We ran r2SCAN+rVV10 on MoTeS (R3m) (at 600 K) and found that its lattice thermal conductivity is 14 W/(m K), its isotopically pure lattice thermal conductivity is 15 W/(m K), its lattice thermal conductivity in 100 nm grains is 8.8 W/(m K), its lattice thermal diffusivity is 7.6 mm²/s, its isochoric heat capacity is 1.88 MJ/(m³ K) and its heat capacity weighted anharmonic linewidth percent of frequency is 0.69.